1. fluorite-type radium fluoride(1 1 0), 11.2 Å thick: PBEsol ionization potential 6.19 eV
2. GaAlNAs(1 0 0) in Pmn2$_{1}$, No. 31, 3.5 Å thick: HSE06 ionization potential 6.03 eV
3. NiAu$_{2}$Sb$_{6}$(11$\bar{2}$0) in P$\bar{3}$1m, No. 162, 6.8 Å thick: HSE06 ionization potential 5.05 eV
4. CsKC$_{2}$(0 1 0) in Pnma, No. 62, 11.7 Å thick: rev-vdW-DF2 ionization potential 3.48 eV
5. SrBeAsH(11$\bar{2}$0) in P3m1, No. 156, 7.9 Å thick: LDA ionization potential 4.37 eV
6. PrAlH$_{6}$(11$\bar{2}$0) in R$\bar{3}$m, No. 166, 9.4 Å thick: PBEsol ionization potential 4.16 eV
7. CuC$_{3}$NH$_{4}$I in P$\bar{1}$, No. 2, isolated sheet, 1-layer: r2SCAN+D4+SOC ionization potential 4.38 eV
8. RbY$_{2}$TlS$_{4}$(11$\bar{2}$0) in P$\bar{6}$m2, No. 187, 8.0 Å thick: PBEsol ionization potential 4.51 eV